Simulation summary

Q: What does r²SCAN give for amorphous B-Na-O (cation ratio B:Na = 70:30) (remark: a learned potential made the glass)?
A: The static relative permittivity is 5.38.

Q: What does r²SCAN give for amorphous iron-cobalt-tantalum-boron (45 at.% Fe, 28 at.% Co, 12 at.% Ta and 15 at.% B) (remark: a learned potential made the glass)?
A: The ρ is 9.536 g/cm3, the mean coordination number (MCN) is 12.3, the mean nearest-neighbour bond distance is 2.527 Å and the ΔEf is 0.0133 eV atom⁻¹.